Simulation summary

Task: estimate the r2SCAN result for Auᵢ in Al₇BN₈ in Cm (alloy with an ordered atomic arrangement).
Answer: r_min(Au–B), charge state q = +2 2.01 angstrom, r_min(Au–B), charge state q = +1 1.95 angstrom, r_min(Au–B), charge state q = -1 1.93 angstrom, r_min(Au–B), charge state q = -2 1.95 angstrom and r_min(Au–B), charge state q = -3 1.98 angstrom